DFT results

- ScRhZn2 (space group #139): PBEsol direction-averaged resistivity scaling figure of merit (ρ0λ) 12.71 10⁻¹⁶ Ω m², in-plane ρλ product 11.14 10⁻¹⁶ Ω m², ρλ along the c-axis 17.71 10⁻¹⁶ Ω m², Hill-averaged Poisson ratio 0.339, longitudinal wave speed cL in a polycrystal 5.034 km/s, isotropic aggregate VS 2.487 km/s
- SiC (space group #24): r2SCAN enthalpy of formation 0.58 eV atom⁻¹ [experiment: SiC (phase not stated): formation enthalpy = -65.3 kJ/mol (298 K, marked uncertain)]
- MnFe3 (space group #223): MEAM (force field) isotropic shear modulus μ (Hill approximation) 78.22 GPa, E_VRH 199.5 GPa, C11 287.9 GPa, C12 78.14 GPa, C44 64.17 GPa, highest zone-center phonon frequency of the computed cell 371.1 cm-1
- AlGaSb2O8 (space group P2), +1% biaxial strain in the (001) plane: r2SCAN (remark: without LO-TO splitting) highest optical phonon frequency at Γ 780 cm-1
- Hf5ZrO3 (space group #157): PBEsol lowest optical-branch frequency at the BZ center (negative for an imaginary mode) 91.97 cm-1
- InBPAs (space group #25): PBEsol atomic volume 18.7 Å^3/atom
- BeCdSe2 (space group #115): PET-OMat-S+D3(BJ) (machine-learned potential) (remark: doubtful: the cell and its end members may not have kept one structure) alloy formation enthalpy from the F-43m parent compounds BeSe and CdSe 75.06 meV per atom
- Cd4SnS5 (space group #139): PET-OMAD-S (machine-learned potential) lowest optical-branch frequency at the BZ center (negative for an imaginary mode) 37.53 cm-1
- perovskite BiInO3 (space group #33): PBEsol0 calculated band-gap energy 4.82 eV
- ZnCrO4 (space group #13): PET-OMAD-S (machine-learned potential) atomic volume 9.9 Å^3/atom
- LuAlTa2O8 (space group #65), using the ScAlTa2O8 cell parameters: HSE06 average nearest-neighbor distance 1.943 angstrom, ⟨d⟩ from the Lu site to its 6 NNs 2.154 angstrom
- HfGeO4 (space group Cmmm), +1% biaxial strain in the (001) plane: rMS-RPBEl strain-induced change in total energy 1.700 meV per atom, average in-plane normal stress (+ tensile, − compressive) 3.251 GPa